Calculated properties

We ran HSE06 on K2InNpCl6 in C2/m and found that its calculated Eg is 3.67 eV.